Calculations on CoFe$_2$Mn$_2$ (1 0 0) [C2/m] (11.5 Å thick film) with RPBE yield a DOS within ~0.2 eV of E$_F$ of 1.138 states/eV per atom, a spin polarisation near the Fermi level of 22.73 % and a largest on-site spin moment of 3.346 Bohr magnetons.
Calculations on a (100) thin film of Al$_4$Ti (t$_{film}$ ≈ 11 Å, surface ∥ parent {210}_cubic, outermost Al → Ag) with DFT-r2SCAN yield a DOS within ~0.2 eV of E$_F$ of 0.529 states/eV per atom.
Calculations on NiAs-type BiNi (10-10) (10.7 Å thick film) with DFT (LDA) (remark: doubtful: the k-mesh, or the interpolation on it, may be too coarse) yield a DOS within ~0.2 eV of E$_F$ of 0.703 states/eV per atom.
Calculations on ordered Hf$_{0.5}$Ti$_{0.5}$Si$_2$ (0 1 0) [Amm2] (3.6 Å thick film) with BLYP yield a DOS within ~0.2 eV of E$_F$ of 0.973 states/eV per atom.
With DFT-r2SCAN, we obtain for FeB-type NiY [Pnma] a DOS within ~0.2 eV of E$_F$ of 0.684 states/eV per atom.
Calculations on InNi$_2$Sb (1 0 0) [Pmn2$_1$] (5.7 Å thick film) with RPBE yield a DOS within ~0.2 eV of E$_F$ of 0.731 states/eV per atom.
Calculations on a freestanding sheet of SnZrS$_2$Se$_2$ [Pm] (3-layer slab) with PBE+D3(BJ) yield a DOS within ~0.2 eV of E$_F$ of 0.173 states/eV per atom.
Calculations on a sheet of HfVS4 [P2/m] (1 layer) with PBE+D3(BJ) yield a DOS within ~0.2 eV of E$_F$ of 0.456 states/eV per atom, a spin polarisation near the Fermi level of 91.29 % and a largest on-site spin moment of 1.029 Bohr magnetons.
With PBE+D3(BJ), we obtain for VHf$_2$Se$_6$ [C2/m] a DOS within ~0.2 eV of E$_F$ of 0.484 states/eV per atom, a spin polarisation near the Fermi level of 76.13 % and a largest on-site spin moment of 1.215 Bohr magnetons.
With DFT-PBE, we obtain for the (100) surface of β-Sn [I41/amd] (8.9 Å film) a DOS within ~0.2 eV of E$_F$ of 0.591 states/eV per atom.
Calculations on rock-salt HfN (0 0 1) [Fm-3m] (4.5 Å thick film) with DFT-PBEsol yield a DOS within ~0.2 eV of E$_F$ of 0.454 states/eV per atom.
With DFT-PBE, we obtain for MoGeSi (1 1 0) [I4mm] (4.6 Å thick film) a DOS within ~0.2 eV of E$_F$ of 0.714 states/eV per atom.
With DFT (LDA), we obtain for FeB$_4$ (0 1 0) [Pnnm] (10.5 Å thick film) (remark: doubtful) a DOS within ~0.2 eV of E$_F$ of 0.252 states/eV per atom.
Calculations on Al$_3$Rh (11-20) [P-6m2] (7.3 Å thick film) with DFT-PBEsol yield a DOS within ~0.2 eV of E$_F$ of 0.596 states/eV per atom.
Calculations on a (110) thin film of NiMo (t$_{film}$ ≈ 11 Å, surface ∥ parent {100}_cubic, outermost Ni → Co) with DFT-PBEsol yield a DOS within ~0.2 eV of E$_F$ of 0.907 states/eV per atom.
With DFT (LDA), we obtain for VSe$_2$ [P-3m1] (remark: not the ground state) a DOS within ~0.2 eV of E$_F$ of 0.791 states/eV per atom, a Fermi velocity averaged over the Fermi surface of 3.096 10⁵ m/s and a largest on-site spin moment of 0.000 Bohr magnetons.
Calculations on ordered Ta$_{0.5}$Nb$_{0.5}$As$_{0.5}$P$_{0.5}$ (0 1 0) [Imm2] (6.8 Å thick film) with DFT-PBEsol yield a DOS within ~0.2 eV of E$_F$ of 0.620 states/eV per atom.
Calculations on the (0 1 0) face of costibite (CoSbS) (9.7 Å thick film) with DFT-PBEsol (remark: doubtful) yield a DOS within ~0.2 eV of E$_F$ of 0.309 states/eV per atom.
With optB86b-vdW, we obtain for the (001) surface of rock-salt ZrN [Fm-3m] (11.4 Å film) a DOS within ~0.2 eV of E$_F$ of 0.360 states/eV per atom.
With DFT-PBEsol, we obtain for InNiAg (1 0 0) [I4mm] (4.7 Å thick film) (remark: doubtful) a DOS within ~0.2 eV of E$_F$ of 0.768 states/eV per atom.
With DFT (LDA), we obtain for the (100) surface of VMoCo2Si2 [Pmn21] (7.1 Å film) a DOS within ~0.2 eV of E$_F$ of 1.065 states/eV per atom.
With DFT-PBE, we obtain for ordered NiGe$_{0.5}$Si$_{0.5}$ (0 1 0) [P2$_1$/m] (3.4 Å thick film) a DOS within ~0.2 eV of E$_F$ of 0.639 states/eV per atom.
With DFT-PBEsol, we obtain for the (010) surface of WMoGeSi3 [Amm2] (9.1 Å film) (remark: doubtful) a DOS within ~0.2 eV of E$_F$ of 0.505 states/eV per atom.
Calculations on CrWNb$_2$N$_2$ (1 1 0) [P4mm] (4.3 Å thick film) with DFT-r2SCAN (remark: doubtful) yield a DOS within ~0.2 eV of E$_F$ of 0.521 states/eV per atom.
With DFT-PBE, we obtain for Ni$_2$CoSi$_6$ (10-10) [P-3m1] (9.8 Å thick film) a DOS within ~0.2 eV of E$_F$ of 0.327 states/eV per atom.
With DFT-PBEsol, we obtain for AlB2-type ZrB$_2$ (11-20) (4.7 Å thick film) a DOS within ~0.2 eV of E$_F$ of 0.374 states/eV per atom.
With DFT-PBEsol, we obtain for a freestanding sheet of 1T-PtSe$_2$ (4-layer slab) (remark: doubtful) a DOS within ~0.2 eV of E$_F$ of 0.208 states/eV per atom.
With DFT (LDA), we obtain for the (010) surface of WTiSi2 [P-6m2] (8.9 Å film) a DOS within ~0.2 eV of E$_F$ of 0.789 states/eV per atom.
Calculations on CdO (1 1 0) [Fm-3m] (6.7 Å thick film) with WC (remark: doubtful) yield a DOS within ~0.2 eV of E$_F$ of 0.138 states/eV per atom.
Calculations on the (11-20) surface of MoTiC2 [P-6m2] (7.1 Å film) with DFT-r2SCAN yield a DOS within ~0.2 eV of E$_F$ of 0.513 states/eV per atom.
Calculations on AlCo (0 0 1) [C2/m] (11.6 Å thick film) with DFT-PBEsol yield a DOS within ~0.2 eV of E$_F$ of 0.858 states/eV per atom, a spin polarisation near the Fermi level of -23.49 % and a largest on-site spin moment of 0.528 Bohr magnetons.
With MS2, we obtain for a sheet of TiSSe [P3m1] (1 layer) a DOS within ~0.2 eV of E$_F$ of 0.200 states/eV per atom.